At the r²SCAN level, tetragonal SnCeO<sub>4</sub> [#123] (-3% biaxial strain in the (001) plane) shows a lowest zone-center optical phonon frequency (negative if imaginary) of -277.9 1/cm. According to r²SCAN, tetragonal Zn<sub>4</sub>SeTe<sub>3</sub> [#121] has a lowest zone-center optical phonon frequency (negative if imaginary) of 60.40 1/cm, a mean clamped-ion dielectric constant of 7.551 and a long-wavelength index of refraction (isotropic average) of 2.748. According to r²SCAN, monoclinic GaInSTe<sub>2</sub> [#9] (-0.5% biaxial strain in the (001) plane) has a lowest zone-center optical phonon frequency (negative if imaginary) of 40.14 1/cm, a mean clamped-ion dielectric constant of 7.314 and a long-wavelength index of refraction (isotropic average) of 2.704. At the GGA-PBEsol level, tetragonal Ag<sub>2</sub>CuZr [#139] shows a lowest zone-center optical phonon frequency (negative if imaginary) of 119.6 1/cm. According to GGA-PBEsol, tetragonal AcSBr [#129] (+2.4% uniaxial strain along [001]) has a lowest zone-center optical phonon frequency (negative if imaginary) of 60.70 1/cm, a mean clamped-ion dielectric constant of 4.978, a long-wavelength index of refraction (isotropic average) of 2.231 and a double refraction (n<sub>e</sub> − n<sub>o</sub>) of -0.088. At the GGA-PBEsol level, rhombohedral NaN<sub>3</sub> shows a lowest zone-center optical phonon frequency (negative if imaginary) of 123.5 1/cm. At the PET-MAD-S 1.6 (machine-learned potential) level, tetragonal Al<sub>4</sub>Ti<sub>2</sub>Sc [#139] shows a lowest zone-center optical phonon frequency (negative if imaginary) of 150.5 1/cm. At the GGA-PBEsol level, LaZrC [Pmmn] shows a lowest zone-center optical phonon frequency (negative if imaginary) of 88.91 1/cm, an electron-phonon coupling strength λ of 0.402 and a mean free path l<sub>e</sub> of conduction electrons at 300 K of 4.014 nm. According to r²SCAN, tetragonal RuLiBr<sub>4</sub> [#82] (remark: doubtful: a missing or small moment may come from starting with too little spin, or none) has a lowest zone-center optical phonon frequency (negative if imaginary) of -148.9 1/cm. At the GGA-PBEsol level, orthorhombic InScN<sub>2</sub> [#51] shows a lowest zone-center optical phonon frequency (negative if imaginary) of 63.73 1/cm. At the r²SCAN level, In4P2BiSb [P3m1] shows a lowest zone-center optical phonon frequency (negative if imaginary) of 23.70 1/cm. Experiment gives MgP2O6 (amorphous) a refractive index of 1.4974 (at 546.1 nm). According to GGA-PBEsol, MgP2O6 [C2/m] has a lowest zone-center optical phonon frequency (negative if imaginary) of -245.5 1/cm, a mean clamped-ion dielectric constant of 2.814 and a long-wavelength index of refraction (isotropic average) of 1.678. At the GGA-PBEsol level, tetragonal GaHg<sub>2</sub>AgS<sub>4</sub> [#121] (-1% biaxial strain in the (001) plane) shows a lowest zone-center optical phonon frequency (negative if imaginary) of 27.32 1/cm. At the PET-OMat-S (machine-learned potential) level, CdP2 [Pna21] (-1.2% biaxial strain in the (001) plane) shows a lowest zone-center optical phonon frequency (negative if imaginary) of 55.44 1/cm. According to PET-OMat-S (machine-learned potential), orthorhombic Ga<sub>2</sub>AlZn<sub>3</sub>Y<sub>6</sub> [#71] has a lowest zone-center optical phonon frequency (negative if imaginary) of 57.31 1/cm. At the r²SCAN+D3(BJ) level, trigonal PtHf<sub>2</sub>S<sub>6</sub> [#164] shows a lowest zone-center optical phonon frequency (negative if imaginary) of 21.63 1/cm. At the GGA-PBEsol level, Zr2Mo3Ir [R-3m] (+4.5% shear strain between [11-20] and [1-100]) shows a lowest zone-center optical phonon frequency (negative if imaginary) of 103.7 1/cm. According to PET-OMat-S (machine-learned potential), A15 AuTa<sub>3</sub> [#223] has a lowest zone-center optical phonon frequency (negative if imaginary) of 60.55 1/cm. According to GGA-PBEsol, rhombohedral Sn<sub>3</sub>HfS<sub>6</sub>Se<sub>2</sub> [#166] has a lowest zone-center optical phonon frequency (negative if imaginary) of 33.64 1/cm, a direction-averaged lattice contribution to the thermal conductivity at 300 K of 2.495 W/mK, a c-axis κ<sub>lat</sub> at 300 K of 3.134 W/mK and an isotropic average of the lattice thermal conductivity tensor at 300 K in the absence of isotopic disorder of 2.515 W/mK. At the rVV10 level, NbSnS2Se2 [P-6m2] (at 1 GPa) shows a lowest zone-center optical phonon frequency (negative if imaginary) of 27.24 1/cm. According to GGA-PBEsol, Hg3SSeTe [Imm2] has a lowest zone-center optical phonon frequency (negative if imaginary) of 16.36 1/cm, a direction-averaged lattice contribution to the thermal conductivity at 300 K of 0.546 W/mK and an isotropic average of the lattice thermal conductivity tensor at 300 K in the absence of isotopic disorder of 0.547 W/mK. At the DFT-LDA level, ScCu2Sn3 [P6/mmm] shows a lowest zone-center optical phonon frequency (negative if imaginary) of -78.10 1/cm. At the GGA-PBEsol level, LaMnSbO6 [P312] (-3% biaxial strain in the (10-10) plane, other dimensions held) shows a lowest zone-center optical phonon frequency (negative if imaginary) of 102.4 1/cm. Experiment gives GaN (P63mc) a thermal conductivity of 2 W/(cm K) (single crystal, 1e+18 carriers per cm³, in the basal plane, 298 K, n-type, laser flash) and a thermal conductivity of 2 W/(cm K) (single crystal, 1e+18 carriers per cm³, along c, 298 K, n-type, laser flash). Experiment gives GaN (phase not stated) at ambient pressure a thermal conductivity of 2.3 W/(cm K), or 230 W/(m K) (single crystal, freestanding bulk, low dislocation density). According to GGA-PBEsol, GaN [P42/mnm] (at 8 GPa) has a lowest zone-center optical phonon frequency (negative if imaginary) of 61.37 1/cm, a direction-averaged lattice contribution to the thermal conductivity at 300 K of 146.0 W/mK, a κ<sub>L</sub> perpendicular to c at 300 K of 130.7 W/mK, a c-axis κ<sub>lat</sub> at 300 K of 176.6 W/mK and an isotropic average of the lattice thermal conductivity tensor at 300 K in the absence of isotopic disorder of 158.8 W/mK.